DFT results

rhombohedral InGaPSb (R3m), +1.2% uniaxial strain along [0001] by HSE => average volume per atom 27.6 Å^3/atom
tetragonal magnesium silver tin sulfide (MgAg₂SnS₄) (P4̄2m) by r2SCAN0 => average volume per atom 23.7 Å^3/atom
Pb3SrTa2O9 (P63/m) by GGA-PBEsol => average volume per atom 15.8 Å^3/atom
trigonal NaLiGeF₆ (P312) by r²SCAN => average volume per atom 11.8 Å^3/atom